First-principles data

When CsLuZnSe3 (Cmcm, no. 63) is calculated with r2SCAN+rVV10, the formation energy is -1.6 eV/atom. We ran r2SCAN on KNi2TeSe (I4mm, no. 107) and found that its volume is 22 Å³/atom. When Ir2B3 (R-3m, no. 166) is calculated with r2SCAN, the bulk modulus is 300 GPa. When BaUHg6 (P-6m2) is calculated with PBE, the density is 11.87 g/cm³, the energy above competing phases is 149 meV/atom, the cohesive energy is 1.26 eV/atom and the states at Fermi level is 1.18 per eV per atom. We ran r2SCAN+U on BiCoF8 (Cmmm, no. 65) and found that its formation energy is -2.0 eV/atom. When Cs2NaVS4 (Fddd, no. 70) is calculated with r2SCAN+rVV10, the magnetic moment is 0.0 μB/atom. When HfFeCo2 (Fm-3m) is calculated with r2SCAN, the bulk modulus is 168 GPa. We ran r2SCAN on EuPd2AuP (P4/nmm) and found that its largest atomic moment is 6.77 μB, its magnetisation is 0.85 T, its size of the spin polarisation at Fermi level is 44 % and its lead of parallel spins over the best other order is 5 meV per magnetic atom. We ran r2SCAN on Na2Pb(CO3)2 (R-3) and found that its formation energy is -1.7 eV/atom. When GdReB2 (Pnma, no. 62) is calculated with r2SCAN, the formation energy is -0.5 eV/atom. We ran HSE06 on Ni2O3 (R-3) and found that its largest atomic moment is 1.66 μB, its magnetisation is 0.00 T and its lead of parallel spins over the best other order is -2 meV per magnetic atom. We ran HSE06 on TlC7F (P3) and found that its calculated least direct gap is 0.15 eV.